compound, space group, system, method, mean atomic volume [Å^3/atom]
InAlP2, P-4m2, +2% [001] uniaxial strain, r²SCAN, 23.1
TiW2Ge2, P4/mbm, -, GGA-PBEsol, 15.3